According to PET-MAD-S 1.6 (machine-learned potential), Zn4Sn3GeN8 in P1 has a bulk modulus of 154 GPa.